First-principles data

formula & system & functional & average distance between the defect O atom and 2 neighboring Al atoms [angstrom] & total spin magnetic moment [Bohr magnetons] \\
\hline
AlN & O$_{N}$–v$_{N}$ pair, q = -1, point group Cs & r2SCAN & 1.821 & 1 \\